DFT results

The (100) surface of Sr2CuO2ClI (I4mm) (4.0 Å film) was studied in DFT (PBEsol), where its density of states within about 0.2 eV of the Fermi level equals 0.220 states/eV per atom. Within HSE06 hybrid DFT, the (110) surface of Rh3Pd (P4/mmm) (5.7 Å film) is found to have a density of states within about 0.2 eV of the Fermi level of 0.932 states/eV per atom. Within HSE06 hybrid DFT, Al₆Cu₂AgNi (#156) is found to have a density of states within about 0.2 eV of the Fermi level of 0.220 states/eV per atom. Within HSE06 hybrid DFT, a (101̄0) slab of Ga₂Co₂Ge (#164) (film thickness 13.7 Å) is found to have a density of states within about 0.2 eV of the Fermi level of 0.485 states/eV per atom. Within DFT (PBEsol), a slab model of the (110) surface of IrW (~8 Å slab cut parallel to {100} of the cubic parent structure, with Pt occupying the outermost Ir sites) is found to have a density of states within about 0.2 eV of the Fermi level of 0.671 states/eV per atom. Within r2SCAN+SOC, a (100) slab of BiAgSTe (#129) (film thickness 11.7 Å) is found to have a density of states within about 0.2 eV of the Fermi level of 0.078 states/eV per atom. Within HSE06 hybrid DFT, Pt2NiAgAl6 (P3m1) is found to have a density of states within about 0.2 eV of the Fermi level of 0.164 states/eV per atom. Within DFT (PBEsol), a slab model of the (110) surface of Ni₂PdFe₂Mn (approximately 7 Å thick) is found to have a density of states within about 0.2 eV of the Fermi level of 0.844 states/eV per atom, a spin polarisation near the Fermi level of -60.10 % and a largest spin moment on one atom of 4.006 μB. A (101̄0) slab of Zn₄Sc₃Si₂ (#189) (film thickness 16.7 Å) was studied in DFT (PBEsol), where its density of states within about 0.2 eV of the Fermi level equals 0.392 states/eV per atom. A (100) slab of Co₂RhHf₃ (#65) (film thickness 4.5 Å) was studied in DFT (PBEsol), where its density of states within about 0.2 eV of the Fermi level equals 0.833 states/eV per atom. Within rVV10, a (001) slab of Pd₄Te (#114) (film thickness 14.4 Å) is found to have a density of states within about 0.2 eV of the Fermi level of 0.633 states/eV per atom. Within r2SCAN meta-GGA, a (010) slab of Ga₂CuSc₂ (#12) (film thickness 8.2 Å) is found to have a density of states within about 0.2 eV of the Fermi level of 0.714 states/eV per atom. A (0001) slab of Ir₂RuY₄ (#166) (film thickness 15.5 Å) was studied in r2SCAN+D3(BJ), where its density of states within about 0.2 eV of the Fermi level equals 0.529 states/eV per atom. Within HSEsol, RuCr₂V₃ (#123) is found to have a density of states within about 0.2 eV of the Fermi level of 0.551 states/eV per atom. Within optB88-vdW, Ga₂YLa (#123) is found to have a density of states within about 0.2 eV of the Fermi level of 0.529 states/eV per atom and a mean Fermi velocity of 4.045 10⁵ m/s. A (100) slab of SnGaCu₂La (#129) (film thickness 4.4 Å) was studied in r2SCAN+SOC, where its density of states within about 0.2 eV of the Fermi level equals 0.812 states/eV per atom. Within HSE03, a (001) slab of Al₆Rh₅Ru (#71) (film thickness 18.9 Å) is found to have a density of states within about 0.2 eV of the Fermi level of 0.221 states/eV per atom. A (001) slab of Zn₄Ni₂Y (#136) (film thickness 6.0 Å) was studied in DFT (PBEsol), where its density of states within about 0.2 eV of the Fermi level equals 0.504 states/eV per atom. A (101̄1) slab of Al₃ZnMg₃ (#176) (film thickness 7.7 Å) was studied in vdW-DF2, where its density of states within about 0.2 eV of the Fermi level equals 0.424 states/eV per atom. Within DFT (PBEsol), AuAsTe₄ (#12) is found to have a density of states within about 0.2 eV of the Fermi level of 0.480 states/eV per atom, a shear modulus (Hill average) of 24.44 GPa, a Young's modulus (Hill average) of 65.76 GPa, a Poisson's ratio (Hill average) of 0.345, a longitudinal speed of sound in a polycrystal of 3.530 km/s and a transverse speed of sound in a polycrystal of 1.715 km/s. Within DFT (PBEsol), a (100) slab of Pd₂W (#71) (film thickness 4.1 Å) (remark: doubtful) is found to have a density of states within about 0.2 eV of the Fermi level of 1.127 states/eV per atom. Within HISS, the (10-10) surface of ScCuIn (P-62m) (6.3 Å film) is found to have a density of states within about 0.2 eV of the Fermi level of 0.622 states/eV per atom. Within HSEsol, the (100) surface of SrPd2Sb2 (P4/nmm) (13.9 Å film) is found to have a density of states within about 0.2 eV of the Fermi level of 0.367 states/eV per atom. A (100) slab of AlZn₂SrSi (#107) (film thickness 8.5 Å) was studied in r2SCAN+D3(BJ), where its density of states within about 0.2 eV of the Fermi level equals 0.380 states/eV per atom.